Calculated properties

DD-r2SCAN gives a substitutional arsenic impurity at the oxygen site in α-aluminum(III) oxide [R-3c, no. 167] (net spin 1 μB at charge +2 and 0 μB at charge +1) (remark: one charge is never the lowest (negative U); such values missed their lab check) a PL band width W(0 K) for electron capture by the +2 state of 0.72 eV and a PL FWHM (0 K, hole capture, initial charge +1) of 0.66 eV.